DFT results

compound & symmetry & theory & remark & energy difference ΔE with respect to the R3̄ phase [meV/atom] \\
\hline
LiNbO₃ (lithium metaniobate) & C2/m, monoclinic & GGA-PBE & doubtful: it includes the strain energy of another functional's geometry & 27.01 \\
C (carbon) & Fd3̄m, cubic & GGA-PBE & doubtful: it includes the strain energy of another functional's geometry & -820.1 \\